tetragonal PbTiO3 (space group P4mm) / WC / calculated band gap: 1.67 eV
hexagonal potassium cadmium antimonide KCdSb (space group P6_3mc, No. 186) / DFT (LDA) / calculated band gap: 0.00 eV
c-boron nitride, (001) biaxial strain, ε = -1% / DFT-PBE / calculated band gap: 4.34 eV; vs experiment: unstrained BN (cubic (zincblende), F-43m): band gap 6.0 eV (indirect)
antifluorite potassium selenide / GW (G0W0@LDA) / calculated band gap: 3.57 eV